Calculated properties

According to DFT (PBEsol), the (010) surface of PtPdGe2 (Pmc21) (18.4 Å film) has an electronic DOS in a window of about ±0.2 eV centered on the Fermi energy of 0.442 states/eV per atom.

According to HSEsol, a 2D sheet of MoWSe$_{3}$Te (Pmn2$_{1}$) (2 ML) (remark: doubtful) has an E$_{vac}$ − E$_{CBM}$ of 4.36 eV.

At the SevenNet-0 (machine-learned potential) level, In$_{2}$Si$_{2}$O$_{7}$ (C2/m) shows a formation energy per atom of -2.28 eV atom⁻¹.

According to optB88-vdW, Mo$_{3}$Nb$_{2}$HfN$_{6}$ (P$\bar{6}$2m) (remark: doubtful: it includes the strain energy of another functional's geometry) has a mixing energy relative to NbMoN$_{2}$ and HfMoN$_{2}$ in the P$\bar{6}$m2 structure of -16.64 meV atom⁻¹.